Computed values

Q: What does GGA-PBE give for the (010) facet of ZnPtCa2 in Amm2 (6.3 Å slab)?
A: The E_vac − EF is 3.3 eV.

Task: estimate the GGA-PBE result for the (0001) facet of AlAg in R-3m (9.0 Å slab).
Answer: E_vac − EF 4.6 eV